Q: What does DFT (r2SCAN) give for interstitial B in Ti5Si3 [P63/mcm]?
A: The B binding energy (one added atom) is 1.07 eV, the lattice volume expansion due to a single boron interstitial is 3.4 Å³ and the net cell magnetic moment change ΔM for one added B atom is 0.05 Bohr magnetons.